Hf3Pt3Ge2C (I-4m2), in the Ti3Pt3Ge2C lattice by HSE06 -> calculated Eg 0.87 eV